formula	space group	system	functional	remark	result
MoIr₀.₂₃₃Rh₀.₇₆₇	Pmma	chemically disordered alloy	DFT-r2SCAN	-	avg. NN spacing (Mo–Ir) 2.73 angstrom; avg. NN spacing (Mo–Rh) 2.74 angstrom; average NN distance d(Ir–Ir) 2.76 angstrom; avg. NN spacing (Ir–Rh) 2.76 angstrom; average NN distance d(Rh–Rh) 2.75 angstrom
Ge₁.₁₁₁Si₁.₈₈₉N₄	P6₃/m	chemically disordered alloy	DFT-r2SCAN	-	avg. NN spacing (Ge–N) 1.83 angstrom; avg. NN spacing (Si–N) 1.74 angstrom
CdSn₀.₅Si₀.₅As₂	I4̄2d	chemically disordered alloy	r2SCAN+rVV10	-	avg. NN spacing (Sn–As) 2.60 angstrom; avg. NN spacing (Si–As) 2.38 angstrom
Cu₃Sb₀.₂₅Fe₀.₇₅S₄	I4̄2m	chemically disordered alloy	DFT-r2SCAN	-	avg. NN spacing (Sb–S) 2.42 angstrom; avg. NN spacing (Fe–S) 2.24 angstrom
GdV0.875Ga0.125O3	Pnma	random alloy	r2SCAN+U	-	avg. NN spacing (V–O) 2.02 angstrom; avg. NN spacing (Ga–O) 1.99 angstrom
Cu₂Zn₀.₂₅Mn₀.₇₅SiS₄	Pmn2₁	chemically disordered alloy	DFT-r2SCAN	-	avg. NN spacing (Zn–S) 2.36 angstrom; avg. NN spacing (Mn–S) 2.42 angstrom
Ni₃Si₀.₇₅Ge₀.₂₅	Pm3̄m	chemically disordered alloy	DFT-r2SCAN	-	avg. NN spacing (Ni–Si) 2.45 angstrom; avg. NN spacing (Ni–Ge) 2.48 angstrom
FePdMnAl	I4mm	chemically disordered alloy	DFT-r2SCAN	-	avg. NN spacing (Pd–Al) 2.62 angstrom
SnSSe (Se content 37.5%)	Pnma	chemically disordered alloy	r2SCAN+rVV10	-	avg. NN spacing (Sn–S) 2.64 angstrom; avg. NN spacing (Sn–Se) 2.76 angstrom
InAlAs (In content 75.6%)	F4̄3m	chemically disordered alloy	r2SCAN+rVV10	-	avg. NN spacing (In–As) 2.63 angstrom; avg. NN spacing (Al–As) 2.48 angstrom
Y₀.₇₅La₀.₂₅B₆	Pm3̄m	chemically disordered alloy	DFT-r2SCAN	-	avg. NN spacing (Y–B) 3.01 angstrom; avg. NN spacing (La–B) 3.03 angstrom
LaCu0.5Al0.5O3	R-3c	random alloy	DFT-r2SCAN	-	avg. NN spacing (Cu–O) 1.96 angstrom; avg. NN spacing (Al–O) 1.91 angstrom
CdGe(As₀.₃₇₅P₀.₆₂₅)₂	I4̄2d	chemically disordered alloy	r2SCAN+rVV10	-	avg. NN spacing (Cd–As) 2.63 angstrom; avg. NN spacing (Cd–P) 2.56 angstrom; avg. NN spacing (Ge–As) 2.42 angstrom; avg. NN spacing (Ge–P) 2.34 angstrom
V₀.₇₅Mg₀.₂₅B₂	P6/mmm	chemically disordered alloy	DFT-r2SCAN	-	avg. NN spacing (V–B) 2.32 angstrom; avg. NN spacing (Mg–B) 2.34 angstrom
(Ta₀.₈₇₅Nb₀.₁₂₅)₂O₅	C2/c	chemically disordered alloy	DFT-r2SCAN	-	avg. NN spacing (Ta–O) 2.00 angstrom; avg. NN spacing (Nb–O) 2.01 angstrom
Fe0.25Mn0.75Pt	P4/mmm	random alloy	DFT-r2SCAN	One of its two starts of the spins gave no result, and may have been far lower, so its energies are only upper limits	average NN distance d(Fe–Fe) 2.67 angstrom; avg. NN spacing (Fe–Mn) 2.91 angstrom; avg. NN spacing (Fe–Pt) 2.70 angstrom; average NN distance d(Mn–Mn) 2.90 angstrom; avg. NN spacing (Mn–Pt) 2.70 angstrom